Calculated properties

We ran r2SCAN+rVV10 on KSrNbSe4 in P21/m and found that its energy offset between the first and second valence bands is 0.01 eV.